Q: What does the study of adsorption in HSE06+D4 (starting from r2SCAN+rVV10's structures) give for the Cu₃SI (0 0 1) surface (P2₁)?
A: The CO adsorption energy (HSE06+D4) is -0.17 eV.

Task: estimate the the study of adsorption in HSE06+D4 (starting from r2SCAN+rVV10's structures) result for the ordered MgTe₀.₇₅S₀.₂₅ (0 1 0) surface (Pmm2).
Answer: CO adsorption energy (HSE06+D4) -0.44 eV

Task: estimate the the study of adsorption in HSE06+D4 (starting from r2SCAN+rVV10's structures) result for the In₄(P₂S₆)₃ (1 0 0) surface (P2₁/c).
Answer: CO adsorption energy (HSE06+D4) -0.11 eV

Q: What does the study of adsorption in HSE06+D4 (starting from r2SCAN's structures) give for the (010) surface of BaAg2SnTe4 (I222)?
A: The CO adsorption energy (HSE06+D4) is -0.41 eV.